Calculated properties

TiWGe [P-62m], at 12 GPa / PBEsol / density of states within about 0.2 eV of the Fermi level: 0.857 states/eV per atom
Sr<sub>2</sub>TaSnO<sub>6</sub> [P4/mmm, No. 123] / r2SCAN (remark: doubtful) / density of states within about 0.2 eV of the Fermi level: 0.178 states/eV per atom